Zr5In3 (Fmmm) | r2SCAN | states at the Fermi level per eV per atom of its element (Zr 4d): 1.05 | states at the Fermi level per eV per atom of its element (In 5s): 0.016 | states at the Fermi level per eV per atom of its element (In 5p): 0.28
CaZn2Sn2 (C2/m) | r2SCAN | states at the Fermi level per eV per atom of its element (Ca 3d): 0.066 | states at the Fermi level per eV per atom of its element (Zn 3d): 0.003 | states at the Fermi level per eV per atom of its element (Sn 5s): 0.023 | states at the Fermi level per eV per atom of its element (Sn 5p): 0.091
Sc3PSe2 (Immm) | r2SCAN | states at the Fermi level per eV per atom of its element (Sc 3d): 0.75 | states at the Fermi level per eV per atom of its element (P 3p): 0.047 | states at the Fermi level per eV per atom of its element (Se 4p): 0.058
Sc6RuPd5 (Cmmm) | r2SCAN | states at the Fermi level per eV per atom of its element (Sc 3d): 0.57 | states at the Fermi level per eV per atom of its element (Ru 4d): 0.48 | states at the Fermi level per eV per atom of its element (Pd 4d): 0.21
BaAg2Zn3 (P6/mmm) | r2SCAN | states at the Fermi level per eV per atom of its element (Ba 5d): 1.16 | states at the Fermi level per eV per atom of its element (Ag 4d): 0.049 | states at the Fermi level per eV per atom of its element (Zn 3d): 0.006
Hf2NbCo2 (Immm) | r2SCAN | states at the Fermi level per eV per atom of its element (Hf 5d): 0.73 | states at the Fermi level per eV per atom of its element (Nb 4d): 0.73 | states at the Fermi level per eV per atom of its element (Co 3d): 0.57
La2Zn3GaAl4 (P-4m2) | r2SCAN | states at the Fermi level per eV per atom of its element (La 5d): 0.38 | states at the Fermi level per eV per atom of its element (La 4f): 0.096 | states at the Fermi level per eV per atom of its element (Zn 3d): 0.009 | states at the Fermi level per eV per atom of its element (Ga 4s): 0.049 | states at the Fermi level per eV per atom of its element (Ga 4p): 0.15 | states at the Fermi level per eV per atom of its element (Al 3p): 0.20
La6AgAl (I4/mmm) | r2SCAN | states at the Fermi level per eV per atom of its element (La 5d): 0.88 | states at the Fermi level per eV per atom of its element (La 4f): 0.10 | states at the Fermi level per eV per atom of its element (Ag 4d): 0.079 | states at the Fermi level per eV per atom of its element (Al 3p): 0.44
BaSrNiGa (R3m) | r²SCAN+rVV10 | states at the Fermi level per eV per atom of its element (Ba 5d): 1.14 | states at the Fermi level per eV per atom of its element (Sr 4d): 0.84 | states at the Fermi level per eV per atom of its element (Ni 3d): 0.82 | states at the Fermi level per eV per atom of its element (Ga 4s): 0.065 | states at the Fermi level per eV per atom of its element (Ga 4p): 1.21
CoIr2Ga3 (P4/mmm) | r2SCAN | states at the Fermi level per eV per atom of its element (Co 3d): 0.39 | states at the Fermi level per eV per atom of its element (Ir 5d): 0.23 | states at the Fermi level per eV per atom of its element (Ga 4s): 0.041 | states at the Fermi level per eV per atom of its element (Ga 4p): 0.10
InCrTe2 (P-3m1) | r²SCAN+rVV10 | states at the Fermi level per eV per atom of its element (In 5s): 0.10 | states at the Fermi level per eV per atom of its element (In 5p): 0.18 | states at the Fermi level per eV per atom of its element (Cr 3d): 0.45 | states at the Fermi level per eV per atom of its element (Te 5s): 0.026 | states at the Fermi level per eV per atom of its element (Te 5p): 0.23
Mn2Pd9Bi (P4/mmm) | r2SCAN | states at the Fermi level per eV per atom of its element (Mn 3d): 0.19 | states at the Fermi level per eV per atom of its element (Pd 4d): 0.61 | states at the Fermi level per eV per atom of its element (Bi 6s): 0.057 | states at the Fermi level per eV per atom of its element (Bi 6p): 0.33
HfAuZn2 (Cmcm) | r2SCAN | states at the Fermi level per eV per atom of its element (Hf 5d): 0.98 | states at the Fermi level per eV per atom of its element (Au 5d): 0.071 | states at the Fermi level per eV per atom of its element (Zn 3d): 0.012
Y8Zn (I4/mmm) | r2SCAN | states at the Fermi level per eV per atom of its element (Y 4d): 1.03 | states at the Fermi level per eV per atom of its element (Zn 3d): 0.008
Sr4Mg3Rh2 (C2/m) | r2SCAN | states at the Fermi level per eV per atom of its element (Sr 4d): 0.73 | states at the Fermi level per eV per atom of its element (Rh 4d): 0.37
Sr2AgGe2 (C2/m) | r2SCAN | states at the Fermi level per eV per atom of its element (Sr 4d): 0.35 | states at the Fermi level per eV per atom of its element (Ag 4d): 0.065 | states at the Fermi level per eV per atom of its element (Ge 4s): 0.009 | states at the Fermi level per eV per atom of its element (Ge 4p): 0.55